Computed values

formula & symmetry & case & functional & calculated E$_{gap}$ [eV] \\
\hline
In2Ga4PAs5 & Pmm2 & -2.4% uniaxial strain along [001] & evGW0@PBEsol & 0.96 \\
CuAsTe & Pnma & - & HSE06 & 0.00 \\
SnPt$_3$Se$_8$ & C2/m & - & HSE06+D3(BJ) & 0.41 \\
Nb$_3$Ir$_2$NiZnAl$_2$ & Amm2 & - & HSE12s & 0.00 \\
Au$_2$CrO$_2$ & P-3m1 & (0001) in-plane biaxial strain of -1% & AM05 & 0.00 \\
Li$_3$BrICl & Cc & (100) in-plane biaxial strain of -0.75% & evGW@r2SCAN & 7.58 \\
SnPt$_3$Ge$_2$ & P6/mmm & at the lattice parameters of SnCo$_3$Ge$_2$ & r2SCAN+rVV10 & 0.00 \\
Hf$_2$S$_2$SeTe & P3m1 & - & LAK & 0.00 \\